DFT results

formula & symmetry & functional & result \\
\hline
Pt6SnBi & P4/mmm & r²SCAN & per-atom electron population of the occupied Bi(6s) states 1.8; occupied Bi 6s band centre relative to EF -11.65 eV; per-atom electron population of the occupied Bi(6p) states 2.9; occupied Bi 6p band centre relative to EF -5.67 eV \\
TaNb3Se8 & Pm & HSE06 & calculated bandgap energy 0.6 eV \\
Y4SiBr6 & Pbam & r2SCAN+rVV10 & ħω_p 1.85 eV; RMS Fermi velocity 3.76 ×10⁵ m/s; λ × ρ0 56.9 ×10⁻¹⁶ Ω m²; lowest free-carrier plasma energy 0.42 eV; maximum plasma frequency 3.15 eV; resistivity scaling figure of merit ρλ for the best axis 20.0 ×10⁻¹⁶ Ω m² \\
Rb2Sr2NpS6 & C2/m & r2SCAN+rVV10 & per-atom electron population of the occupied Rb(4p) states 6.0; band center ε_4p − E_VBM of occupied Rb states -10.07 eV; per-atom electron population of the occupied Np(6d) states 2.8; per-atom electron population of the occupied Np(5f) states 3.9; band center ε_5f − E_VBM of occupied Np states -0.93 eV; per-atom electron population of the occupied S(3p) states 4.9 \\